DFT results

* Ca2Bi3 in #71: r2SCAN-L (remark: doubtful: it includes the strain energy of another functional's geometry) formation energy -0.65 eV per atom
* TiAu5 in #189: HSE06 formation energy -0.17 eV per atom
* Mo2P3 in P-6m2: HSE06 formation energy -0.63 eV per atom
* HfAlSi in #189: PBEsol formation energy -0.51 eV per atom
* Pt4NiAu in #123: HSE06 (remark: doubtful) formation energy -0.13 eV per atom
* TiNbRu in #107: mBEEF formation energy -0.48 eV per atom
* Sn2PbSiO8 in C2/m: LDA formation energy -1.97 eV per atom
* Pt3RhCu2Al6 in #107: PBEsol formation energy -0.73 eV per atom
* AgSeO3 in #11: MACE-MPA-0 (machine-learned potential) formation energy -0.55 eV per atom
* LaYS2 in #166: r2SCAN+rVV10 formation energy -2.46 eV per atom
* Ag2CdSnSSe3 in #8: r2SCAN+D3(BJ) (remark: doubtful: it includes the strain energy of another functional's geometry) formation energy -0.41 eV per atom
* Ni2GaAl in #123: LDA formation energy -0.57 eV per atom
* RhCu2 in #164: HSE06 formation energy 0.02 eV per atom
* Ge5Si2C in #35: PBEsol formation energy 0.25 eV per atom
* γ-Nb4N3 in #139: HSE06 formation energy -1.11 eV per atom
* MgCd2InPd6Si2 in #160: r2SCAN formation energy -0.53 eV per atom